Zn4SeS3 (P-43m), P_S, alloy with ordered site occupancies; DD-RSH-CAM; distance from the P atom to its nearest neighbour, S (charge +3) 2.13 Å; displacement of the P atom from the lattice site (charge +3) 1.49 Å; distance from the P atom to its nearest neighbour, Se (charge +2) 2.29 Å; displacement of the P atom from the lattice site (charge +2) 0.90 Å; distance from the P atom to its nearest neighbour, Zn (charge +1) 2.33 Å; displacement of the P atom from the lattice site (charge +1) 0.77 Å